Calculated properties

compound	case	method	remark	result
isolated neutral Mn–Ge diatomic system	ΔE = E_pair − ΣE_atom, lowest electronic state identified	scalar-relativistic CCSD(T)	not checked against measurements; less sure, as one determinant describes the pair poorly	potential energy of interaction with the atoms 1.1 Å apart 64.65 eV; potential energy of interaction with the atoms 1.4 Å apart 16.75 eV
isolated neutral Zn–Hf diatomic system	ΔE = E_pair − ΣE_atom, lowest electronic state identified	scalar-relativistic CCSD(T)	not checked against measurements; lacks spin-orbit coupling, which matters here	potential energy of interaction with the atoms 1 Å apart 155.7 eV; potential energy of interaction with the atoms 1.1 Å apart 98.46 eV; potential energy of interaction with the atoms 1.2 Å apart 63.04 eV; potential energy of interaction with the atoms 1.3 Å apart 41.08 eV; potential energy of interaction with the atoms 1.4 Å apart 27.34 eV; potential energy of interaction with the atoms 1.5 Å apart 18.59 eV
isolated neutral Sb–W diatomic system	ΔE = E_pair − ΣE_atom, lowest electronic state identified	scalar-relativistic ωB97M-V	not checked against measurements; lacks spin-orbit coupling, which matters here	potential energy of interaction with the atoms 1.8 Å apart 8.007 eV; potential energy of interaction with the atoms 2 Å apart 1.190 eV; potential energy of interaction with the atoms 2.2 Å apart -1.525 eV; potential energy of interaction with the atoms 2.4 Å apart -2.341 eV
isolated neutral Ne–Y diatomic system	ΔE = E_pair − ΣE_atom, lowest electronic state identified	scalar-relativistic r2SCAN	not checked against measurements	potential energy of interaction with the atoms 0.2 Å apart 7484.4 eV; potential energy of interaction with the atoms 0.25 Å apart 4700.2 eV; potential energy of interaction with the atoms 0.3 Å apart 3077.0 eV; potential energy of interaction with the atoms 0.35 Å apart 2096.3 eV; potential energy of interaction with the atoms 0.4 Å apart 1484.6 eV; potential energy of interaction with the atoms 0.45 Å apart 1088.1 eV
isolated neutral Br–Re diatomic system	ΔE = E_pair − ΣE_atom, lowest electronic state identified	scalar-relativistic PBE0	not checked against measurements; lacks spin-orbit coupling, which matters here	potential energy of interaction with the atoms 1.1 Å apart 134.2 eV; potential energy of interaction with the atoms 1.2 Å apart 85.15 eV; potential energy of interaction with the atoms 1.3 Å apart 54.20 eV; potential energy of interaction with the atoms 1.4 Å apart 34.38 eV; potential energy of interaction with the atoms 1.5 Å apart 21.44 eV; potential energy of interaction with the atoms 1.6 Å apart 12.50 eV
isolated neutral C–F diatomic system	ΔE = E_pair − ΣE_atom, lowest electronic state identified	scalar-relativistic r2SCAN	not checked against measurements	potential energy of interaction with the atoms 0.05 Å apart 11171.2 eV; potential energy of interaction with the atoms 0.07 Å apart 7152.6 eV; potential energy of interaction with the atoms 0.1 Å apart 4286.9 eV; potential energy of interaction with the atoms 0.125 Å apart 3017.6 eV; potential energy of interaction with the atoms 0.15 Å apart 2214.2 eV; potential energy of interaction with the atoms 0.2 Å apart 1302.2 eV
isolated neutral Cr–Rb diatomic system	ΔE = E_pair − ΣE_atom, lowest electronic state identified	scalar-relativistic Hartree-Fock	not checked against measurements	potential energy of interaction with the atoms 0.6 Å apart 860.6 eV; potential energy of interaction with the atoms 0.7 Å apart 519.4 eV; potential energy of interaction with the atoms 0.8 Å apart 319.4 eV; potential energy of interaction with the atoms 0.9 Å apart 200.6 eV; potential energy of interaction with the atoms 1 Å apart 130.7 eV; potential energy of interaction with the atoms 1.1 Å apart 87.10 eV
isolated neutral Ge–I diatomic system	ΔE = E_pair − ΣE_atom, lowest electronic state identified	scalar-relativistic PBE0	not checked against measurements	potential energy of interaction with the atoms 1.3 Å apart 54.65 eV; potential energy of interaction with the atoms 1.4 Å apart 36.31 eV; potential energy of interaction with the atoms 1.5 Å apart 23.68 eV; potential energy of interaction with the atoms 1.6 Å apart 14.91 eV; potential energy of interaction with the atoms 1.8 Å apart 4.595 eV; potential energy of interaction with the atoms 2 Å apart -0.239 eV
isolated neutral Al–Tl diatomic system	ΔE = E_pair − ΣE_atom, lowest electronic state identified	scalar-relativistic PBE0	not checked against measurements; lacks spin-orbit coupling, which matters here	potential energy of interaction with the atoms 1.6 Å apart 10.76 eV; potential energy of interaction with the atoms 1.8 Å apart 4.217 eV; potential energy of interaction with the atoms 2 Å apart 1.053 eV; potential energy of interaction with the atoms 2.2 Å apart -0.424 eV; potential energy of interaction with the atoms 2.4 Å apart -1.038 eV
an isolated pair of neutral He and Pd atoms	lowest electronic state found, relative to the separate atoms	scalar-relativistic ωB97M-V	not checked against measurements	potential energy of interaction with the atoms 0.3 Å apart 812.4 eV; potential energy of interaction with the atoms 0.35 Å apart 562.9 eV; potential energy of interaction with the atoms 0.4 Å apart 395.5 eV; potential energy of interaction with the atoms 0.45 Å apart 282.2 eV; potential energy of interaction with the atoms 0.5 Å apart 204.7 eV; potential energy of interaction with the atoms 0.6 Å apart 113.0 eV
isolated neutral Ca–Cd diatomic system	ΔE = E_pair − ΣE_atom, lowest electronic state identified	scalar-relativistic PBE0	not checked against measurements	potential energy of interaction with the atoms 0.25 Å apart 9941.4 eV; potential energy of interaction with the atoms 0.3 Å apart 6602.0 eV; potential energy of interaction with the atoms 0.35 Å apart 4444.1 eV; potential energy of interaction with the atoms 0.4 Å apart 3116.8 eV; potential energy of interaction with the atoms 0.45 Å apart 2258.2 eV; potential energy of interaction with the atoms 0.5 Å apart 1679.6 eV
an isolated pair of neutral V and Lu atoms	lowest electronic state found, relative to the separate atoms	scalar-relativistic MP2	not checked against measurements; less sure, as one determinant describes the pair poorly; far from CCSD(T), as second order isn't enough	potential energy of interaction with the atoms 1.8 Å apart -0.158 eV
isolated neutral B–Zn diatomic system	ΔE = E_pair − ΣE_atom, lowest electronic state identified	scalar-relativistic CCSD(T)	not checked against measurements	potential energy of interaction with the atoms 0.8 Å apart 62.28 eV; potential energy of interaction with the atoms 0.9 Å apart 39.64 eV; potential energy of interaction with the atoms 1 Å apart 26.00 eV; potential energy of interaction with the atoms 1.1 Å apart 17.26 eV; potential energy of interaction with the atoms 1.2 Å apart 11.43 eV; potential energy of interaction with the atoms 1.3 Å apart 7.505 eV
an isolated pair of neutral Ti and Zn atoms	lowest electronic state found, relative to the separate atoms	scalar-relativistic LDA	not checked against measurements	potential energy of interaction with the atoms 1.8 Å apart 2.175 eV; potential energy of interaction with the atoms 2 Å apart 0.323 eV; potential energy of interaction with the atoms 2.2 Å apart -0.510 eV; potential energy of interaction with the atoms 2.4 Å apart -0.822 eV
isolated neutral O–Ru diatomic system	ΔE = E_pair − ΣE_atom, lowest electronic state identified	scalar-relativistic MP2	not checked against measurements	potential energy of interaction with the atoms 0.7 Å apart 206.7 eV; potential energy of interaction with the atoms 0.8 Å apart 111.5 eV; potential energy of interaction with the atoms 0.9 Å apart 60.31 eV; potential energy of interaction with the atoms 1 Å apart 31.76 eV; potential energy of interaction with the atoms 1.1 Å apart 15.21 eV; potential energy of interaction with the atoms 1.2 Å apart 5.402 eV
isolated neutral Mg–Si diatomic system	ΔE = E_pair − ΣE_atom, lowest electronic state identified	scalar-relativistic MP2	not checked against measurements	potential energy of interaction with the atoms 0.1 Å apart 12415.6 eV; potential energy of interaction with the atoms 0.125 Å apart 8719.0 eV; potential energy of interaction with the atoms 0.15 Å apart 6436.7 eV; potential energy of interaction with the atoms 0.2 Å apart 3808.3 eV; potential energy of interaction with the atoms 0.25 Å apart 2400.1 eV; potential energy of interaction with the atoms 0.3 Å apart 1592.9 eV
isolated neutral Sb–Xe diatomic system	ΔE = E_pair − ΣE_atom, lowest electronic state identified	scalar-relativistic CCSD(T)	not checked against measurements	potential energy of interaction with the atoms 3.75 Å apart 0.071 eV; potential energy of interaction with the atoms 4 Å apart 0.018 eV
isolated neutral Rh–Xe diatomic system	ΔE = E_pair − ΣE_atom, lowest electronic state identified	scalar-relativistic LDA	not checked against measurements	potential energy of interaction with the atoms 1.4 Å apart 44.91 eV; potential energy of interaction with the atoms 1.5 Å apart 28.38 eV; potential energy of interaction with the atoms 1.6 Å apart 17.67 eV; potential energy of interaction with the atoms 1.8 Å apart 6.189 eV; potential energy of interaction with the atoms 2 Å apart 1.238 eV; potential energy of interaction with the atoms 2.2 Å apart -0.678 eV
an isolated pair of neutral H and Br atoms	lowest electronic state found, relative to the separate atoms	scalar-relativistic MP2	not checked against measurements	potential energy of interaction with the atoms 0.25 Å apart 447.4 eV; potential energy of interaction with the atoms 0.3 Å apart 294.9 eV; potential energy of interaction with the atoms 0.35 Å apart 205.3 eV; potential energy of interaction with the atoms 0.4 Å apart 148.8 eV; potential energy of interaction with the atoms 0.45 Å apart 110.7 eV; potential energy of interaction with the atoms 0.5 Å apart 83.43 eV
isolated neutral H–P diatomic system	ΔE = E_pair − ΣE_atom, lowest electronic state identified	scalar-relativistic CCSD(T)	not checked against measurements	potential energy of interaction with the atoms 1.2 Å apart -2.364 eV
isolated neutral Ni–Se diatomic system	ΔE = E_pair − ΣE_atom, lowest electronic state identified	scalar-relativistic ωB97M-V	not checked against measurements	potential energy of interaction with the atoms 0.6 Å apart 836.6 eV; potential energy of interaction with the atoms 0.7 Å apart 483.6 eV; potential energy of interaction with the atoms 0.8 Å apart 285.1 eV; potential energy of interaction with the atoms 0.9 Å apart 165.5 eV; potential energy of interaction with the atoms 1 Å apart 97.47 eV; potential energy of interaction with the atoms 1.1 Å apart 58.84 eV
isolated neutral Ar–Fe diatomic system	ΔE = E_pair − ΣE_atom, lowest electronic state identified	scalar-relativistic PBE0	not checked against measurements	potential energy of interaction with the atoms 0.2 Å apart 8916.8 eV; potential energy of interaction with the atoms 0.25 Å apart 5580.0 eV; potential energy of interaction with the atoms 0.3 Å apart 3646.0 eV; potential energy of interaction with the atoms 0.35 Å apart 2451.2 eV; potential energy of interaction with the atoms 0.4 Å apart 1700.5 eV; potential energy of interaction with the atoms 0.45 Å apart 1222.1 eV
isolated neutral S–Re diatomic system	ΔE = E_pair − ΣE_atom, lowest electronic state identified	scalar-relativistic r2SCAN	not checked against measurements; lacks spin-orbit coupling, which matters here	potential energy of interaction with the atoms 1.6 Å apart 2.814 eV; potential energy of interaction with the atoms 1.8 Å apart -2.336 eV; potential energy of interaction with the atoms 2 Å apart -4.248 eV
isolated neutral K–Te diatomic system	ΔE = E_pair − ΣE_atom, lowest electronic state identified	scalar-relativistic MP2	not checked against measurements	potential energy of interaction with the atoms 0.25 Å apart 10209.4 eV; potential energy of interaction with the atoms 0.3 Å apart 6722.3 eV; potential energy of interaction with the atoms 0.35 Å apart 4536.1 eV; potential energy of interaction with the atoms 0.4 Å apart 3190.7 eV; potential energy of interaction with the atoms 0.45 Å apart 2324.6 eV; potential energy of interaction with the atoms 0.5 Å apart 1746.2 eV
an isolated pair of neutral Na and Ge atoms	lowest electronic state found, relative to the separate atoms	scalar-relativistic MP2	not checked against measurements	potential energy of interaction with the atoms 1 Å apart 56.59 eV; potential energy of interaction with the atoms 1.1 Å apart 36.50 eV; potential energy of interaction with the atoms 1.2 Å apart 24.42 eV; potential energy of interaction with the atoms 1.3 Å apart 16.83 eV; potential energy of interaction with the atoms 1.4 Å apart 11.80 eV; potential energy of interaction with the atoms 1.5 Å apart 8.291 eV
isolated neutral B–Zr diatomic system	ΔE = E_pair − ΣE_atom, lowest electronic state identified	scalar-relativistic CCSD(T)	not checked against measurements	potential energy of interaction with the atoms 0.125 Å apart 9355.8 eV; potential energy of interaction with the atoms 0.15 Å apart 6753.2 eV; potential energy of interaction with the atoms 0.2 Å apart 3930.6 eV; potential energy of interaction with the atoms 0.25 Å apart 2552.3 eV; potential energy of interaction with the atoms 0.3 Å apart 1739.2 eV; potential energy of interaction with the atoms 0.35 Å apart 1202.3 eV
isolated neutral Sr–Nb diatomic system	ΔE = E_pair − ΣE_atom, lowest electronic state identified	scalar-relativistic MP2	not checked against measurements	potential energy of interaction with the atoms 1.5 Å apart 24.20 eV; potential energy of interaction with the atoms 1.6 Å apart 15.55 eV; potential energy of interaction with the atoms 1.8 Å apart 6.200 eV; potential energy of interaction with the atoms 2 Å apart 2.501 eV
isolated neutral P–Sb diatomic system	ΔE = E_pair − ΣE_atom, lowest electronic state identified	scalar-relativistic MP2	not checked against measurements	potential energy of interaction with the atoms 2.2 Å apart -3.532 eV
isolated neutral Sc–Ir diatomic system	ΔE = E_pair − ΣE_atom, lowest electronic state identified	scalar-relativistic Hartree-Fock	not checked against measurements; lacks spin-orbit coupling, which matters here	potential energy of interaction with the atoms 1 Å apart 139.5 eV; potential energy of interaction with the atoms 1.1 Å apart 85.51 eV; potential energy of interaction with the atoms 1.2 Å apart 52.31 eV; potential energy of interaction with the atoms 1.3 Å apart 31.56 eV; potential energy of interaction with the atoms 1.4 Å apart 18.58 eV; potential energy of interaction with the atoms 1.5 Å apart 10.71 eV
isolated neutral I–Ba diatomic system	ΔE = E_pair − ΣE_atom, lowest electronic state identified	scalar-relativistic ωB97M-V	not checked against measurements	potential energy of interaction with the atoms 2.4 Å apart -0.265 eV; potential energy of interaction with the atoms 2.6 Å apart -2.175 eV
an isolated pair of neutral C and I atoms	lowest electronic state found, relative to the separate atoms	scalar-relativistic CCSD(T)	not checked against measurements	potential energy of interaction with the atoms 0.5 Å apart 696.2 eV; potential energy of interaction with the atoms 0.6 Å apart 401.4 eV; potential energy of interaction with the atoms 0.7 Å apart 242.7 eV; potential energy of interaction with the atoms 0.8 Å apart 154.1 eV; potential energy of interaction with the atoms 0.9 Å apart 100.6 eV; potential energy of interaction with the atoms 1 Å apart 65.99 eV
isolated neutral Ca–Pt diatomic system	ΔE = E_pair − ΣE_atom, lowest electronic state identified	scalar-relativistic r2SCAN	not checked against measurements	potential energy of interaction with the atoms 0.7 Å apart 673.4 eV; potential energy of interaction with the atoms 0.8 Å apart 393.0 eV; potential energy of interaction with the atoms 0.9 Å apart 234.8 eV